Computed values

We ran DFT (r2SCAN) on monoclinic V$_3$Mo$_6$Cr$_2$ (C2/m) and found that its B$_0$ is 201 GPa.